DFT results

the second transition state in the aqueous cleavage of the P-O bond of PO(OH)2-OSi(OH)3 (a cluster model of phosphosilicate glass) by water (helped by H3PO4) (3 further explicit waters, etchant at 1 mol/L, associative path; at this point: P-O breaks and 2 H transfers) was studied in ωB97M-V/SMD//B3LYP-D4, where its Wiberg bond index (WBI) for the P-O bond to the departing group equals 0.29, its IAO-derived charge of the phosphorus center equals 2.25 e and its IAO partial charge of the leaving oxygen atom equals -1.03 e. the first intermediate in the aqueous cleavage of the P-O bond of PO(OH)2-OSi(OH)3 (a cluster model of phosphosilicate glass) by water (3 further explicit waters, in pure water, associative path; at this point: adduct) was studied in ωB97M-V/SMD//B3LYP-D4, where its Wiberg bond index (WBI) for the P-O bond to the departing group equals 0.49, its IAO-derived charge of the phosphorus center equals 2.20 e and its IAO partial charge of the leaving oxygen atom equals -1.03 e.